First-principles data

WV₂O₅N (#35) (dopants on nearby sites) was studied in DFT-r2SCAN, where its shortest N–N distance equals 2.580 Å.
Sc₄Sn₂S₇N (#42) (dopants on nearby sites) was studied in DFT-PBEsol, where its shortest N–N distance equals 3.423 Å.
Within DFT-r2SCAN, Mg2Ac4Ni2O11N (Pm) (close pair) is found to have a shortest N–N distance of 1.284 Å.